First-principles data

* underdense amorphous InGaZnO4 of density 5.24 g/cm³, O atom (bonded to 1 In and 2 Zn at 1.89 to 2.03 Å), sample 7, generated by quenching, no defect introduced: r2SCAN (remark: such values missed their lab check; a learned potential made the glass; the sign means little, as η is near 1) quadrupole coupling C_Q of ¹⁷O 3.51 MHz, field-gradient asymmetry η 0.94
* alpha-cristobalite SiO2 (101) surface, single silanol coverage 4.9 /nm², reaction O-H* + YCp3 → O-Y(C5H5)2* + CpH (first ligand exchange), 1.63 nm² surface cell: r2SCAN+rVV10 zero-point correction to the activation barrier (from the adsorbed state) -0.15 eV, zero-point correction to the transition-state energy (relative to the separated reactants) -0.13 eV, zero-point correction to the adsorption energy before reaction 0.01 eV, zero-point correction to the reaction energy (from the separated reactants to the separated products) -0.05 eV